amorphous Ga-Zn-O with Ga:Zn = 1:5, Zn atom (with a share of the trapped electrons; neighbours O at 2.00, 2.05 and 2.12 Å; nearest metal Zn at 2.61 Å; 1.41 Å from the defect) at an O vacancy (charge 0; the missing O was bonded to 1 Ga and 3 Zn; nearest metals Zn at 1.4 Å, Zn at 1.8 Å, Zn at 1.9 Å, Ga at 3.0 Å and Zn at 3.4 Å) by r2SCAN (remark: a learned potential made the glass; includes a lasting rearrangement of the glass) => number of s electrons gained within the atom's sphere on introducing the defect 0.05
monoclinic ZrO2 in P21/c, Cl on O's site next to N on O's site, charge +1, spin 1/2, on the O site with 3 Zr at a mean 2.09 Å and the O site with 3 Zr at a mean 2.09 Å, about C1 symmetry, nucleus: Cl with 3 Zr at 2.42 to 2.63 Å and 3 O at 2.65 to 2.71 Å, part of the defect, 2.8 Å from the atom with the most spin by PBEsol on HSE06 geometries (remark: this charge is never the stable one; the isotropic part lacks core polarization; in a test radical the isotropic part was over 25% off the all-electron value) => isotropic part of the ³⁵Cl hyperfine interaction -0.40 MHz, A_aniso(³⁵Cl) (A∥ = A_iso + 2A_aniso) 0.76 MHz
reaction of Sn(OH)Cl with H2O to form Sn(OH)2 and HCl in the gas phase by PBE0-D3(BJ)//ωB97X-D3(BJ) => reaction enthalpy ΔH_r (298 K) 69.8 kJ mol⁻¹
amorphous InGaZnO4 with 6.9 OH/nm², band of the Si-H stretch of SiH3 bonded to O (the highest in wavenumber of 3 such; one mode per cell) at the reacting site before the step O-SiH3* + H2O → O-SiH2(OH)* + H2 (earlier: SiH3(NiPr2) binds at O-H and loses NiPr2 as HNiPr2), 1.2 nm² cell by PBEsol (remark: not checked against measurements; one small patch, and a learned potential made the glass; rough, from few k-points) => in-plane IR intensity per cell (x + y) 38 km/mol
rutile GeO2, complex formed by the oxygen vacancy and a substitutional silicon impurity at the germanium site, charge +1, spin 1/2, about C2v symmetry, nucleus: Ge with 6 O at 1.88 to 1.93 Å, 3.41 Å from the atom with the most spin by DD-PBE0 on HSE06 geometries (remark: this charge is never the stable one) => C_Q(⁷³Ge) 17.4 MHz, local spin population from Voronoi analysis 0.020 electrons
clean Ta(110), surface Ta atom (bonded to 10 Ta, and to Cl and W of the adsorbate; 0.2 Å above the adsorbate-free surface's top heavy atom) beside reacted WCl5 (split into ClW (on Ta) and 4 × Cl (on Ta)), coverage 0.81 per nm² by PBEsol ΔSCF on r2SCAN+rVV10 geometries (remark: its lab check passed, but had no case like this; other products may be lower) => binding energy of the Ta 4f7/2 photoemission line (zero at the Fermi level, calibrated using one measured line) 22.20 eV, Ta 4f7/2 core-level shift with respect to the substrate line 0.64 eV
amorphous-phase Ga2O3, 15 O atoms (those within 4 Å of the defect) at an O vacancy holding one H (charge -1; as H on metal; the missing O was bonded to 3 Ga; nearest metals Ga at 1.7 Å, Ga at 1.7 Å, Ga at 2.0 Å, Ga at 3.3 Å and Ga at 3.3 Å) by r2SCAN (remark: not checked against measurements; a learned potential made the glass; metals trap two of the electrons; without the cell's charged background, about 0.2 eV higher per unit of positive charge) => mean initial-state chemical shift in O 1s binding energy with respect to the same sites in the defect-free host -0.21 eV
amorphous In-Ga-O with In:Ga = 1:5, O atom (bonded to 3 Ga; 2.81 Å from the defect) at an O vacancy holding one H (charge +1; as H on metal; the missing O was bonded to 3 Ga; nearest metals Ga at 1.7 Å, Ga at 2.1 Å, Ga at 2.2 Å, Ga at 3.4 Å and Ga at 3.6 Å) by r2SCAN (remark: such values missed their lab check; a learned potential made the glass; the structure isn't a minimum in HSE06) => electric quadrupole coupling constant C_Q of the O-17 nucleus 6.95 MHz, EFG tensor asymmetry 0.11
o-HfO2 in Pca2_1, complex formed by a substitutional zirconium impurity at the hafnium site and a substitutional carbon impurity at the oxygen site, charge -2, at a 4-fold site of O, C1 symmetry, atom: the defect's C, with 3 Hf and 1 Zr as neighbours by r2SCAN => Einstein frequency along the stiffest axis (all other atoms fixed) 808 cm^-1, Einstein wavenumber along the intermediate principal axis (all other atoms fixed) 705 cm^-1, Einstein wavenumber along the softest principal axis (all other atoms fixed) 663 cm^-1
ordered Hf0.5Zr0.5O2 in Cmmm, substitutional silver impurity at the zirconium site by DD-RSH-CAM => shortest Ag–O bond length, q = -3 2.28 Å, Ag off-site displacement, q = -3 0.01 Å
alpha-Al2O3, substitutional technetium impurity at the aluminum site, net spin 1 μB at charge -1 and 0 μB at charge -2 by HSE06 (remark: a lower electronic state was found; such values missed their lab check) => free-to-bound emission linewidth at 0 K (hole capture in charge state -2) 0.72 eV
an extra B atom in amorphous TiN, in one cell, at the most stable site, with nearby atoms N 1.49, Ti 2.14, Ti 2.23, Ti 2.33, Ti 2.38, Ti 2.56, Ti 2.73 Å away, without zero-point energy by RPBE on rescaled r2SCAN geometries (remark: not checked against measurements; the glass itself settled at a site, which makes this unsure; a most stable site has a host atom moved to another place, and a lower one may have been missed; a learned potential made the glass) => heat of solution per atom at the most favorable site, relative to α-rhombohedral B 0.02 eV